First-principles data

At the DFT (r2SCAN) level, Rb2Au2I5Cl in Cm shows an average nearest-neighbor distance for iodine atoms of 2.658 Å and an average nearest-neighbor distance for chlorine atoms of 2.329 Å.